First-principles data

band alignment (HSE06, as a correction to r²SCAN) predicts that the (001) surface of MgIn2O4 in P4122 (against: GaN) (remark: about 0.4 eV more on a face of like energy) has a HSE06 hole injection barrier from GaN of 0.71 eV.